DFT results

CdGa$_{6}$GeAs$_{8}$ in F$\bar{4}$3m, temperature: 300, doping: 20
functional: r²SCAN
N$_{v}$*K* for electrons (n = 10²⁰ cm⁻³, T = 300 K): 1.5
N$_{v}$*K* for holes (p = 10²⁰ cm⁻³, T = 300 K): 2.2